MgScZr [P4/nmm] by PBEsol (remark: without LO-TO splitting) → maximum zone-center phonon frequency (no LO-TO splitting) 245 cm^-1
stannite-type Cu2ZnSiTe4, Ti dopant on a Zn site, 1 out of 5 by r²SCAN0 → total spin magnetic moment of the cell 2 μB, largest on-site spin moment 1.603 μB
BaMn2Ge2(101) [I4/mmm, tetragonal], 7.7 Å thick film by SevenNet-0 (machine-learned potential) → E_surf 0.48 J/m^2
TiSnPt2S8 [P3m1, trigonal], neutral Pt vacancy (site 2 of 2), periodic cell with 36 atoms by HSE06 → calculated energy of the lowest unoccupied state relative to the highest occupied state 0.000 eV, total spin magnetic moment of the cell 2 μB, largest on-site spin moment 0.406 μB
MgPb3Sn2Te6 [P-1, triclinic], S dopant on a Te site (next to 3 Pb and 3 Sn), 1 out of 18 by r2SCAN → ΔE_sub -0.18 eV
Mg7ZnSeTe7 [Pmm2, orthorhombic] by r2SCAN → conduction-band effective mass 0.21 m_0
CaZrO3 [Cmcm] by HISS → calculated electronic band gap 5.46 eV
CaPb2O2Cl2 [C2/m], sheet, 1 layer by vdW-DF3-opt2 → ionization energy 6.33 eV
Fe2PtPdNi2(110) [P4/mmm, tetragonal], 11.1 Å thick film by HISS → density of states N(E) averaged over approximately E_F ± 0.2 eV 0.222 states/eV per atom
La3Pt3Ge [P-1], (010) surface, 10.9 Å film by PBEsol → work function φ 2.63 eV
CaNi4Si2(101) [I4/mcm, tetragonal], 5.1 Å thick film by r2SCAN (remark: doubtful: the cells may differ in a second way, such as a distortion that only some of them made, so their differences needn't come from the stated change) → density of states N(E) averaged over approximately E_F ± 0.2 eV 0.600 states/eV per atom
λ-MnO2(001), 6.0 Å thick film by r2SCAN (remark: not the ground state) → E_surf 1.25 J/m^2
Li2ZrO3(100) [Cmmm, orthorhombic], 6.3 Å thick film by r2SCAN → ionization energy 4.56 eV
FeCo4Ni2Pd [Pm, monoclinic] by r2SCAN → calculated electronic band gap 0.00 eV
VMoF6 [R-3, rhombohedral] by LDA+U (remark: doubtful) → conduction-band effective mass 1.36 m_0
Ta7Mo [R-3m, rhombohedral], neutral Ta vacancy (next to 3 Mo and 11 Ta), periodic cell with 32 atoms by HSE06 → density of states N(E) averaged over approximately E_F ± 0.4 eV 0.946 states/eV per atom